Pd₄Zn₂SnGe (space group P4/mmm, tetragonal); HSE06 hybrid DFT; density of states within about 0.4 eV of the Fermi level 0.309 states/eV per atom
BaPd2P (space group I41/amd), Ag substituting for Pd, 1 in 16; DFT (PBEsol); density of states within about 0.4 eV of the Fermi level 0.353 states/eV per atom
CaLaPt₂Ni₆B₂ (space group P6/mmm, hexagonal); BLYP (remark: doubtful: the average over energy may be far from the value at the Fermi level itself, and can even change the other way); density of states within about 0.4 eV of the Fermi level 0.414 states/eV per atom
SnSi₃ (space group P3m1, trigonal); HSE06 hybrid DFT; density of states within about 0.4 eV of the Fermi level 0.039 states/eV per atom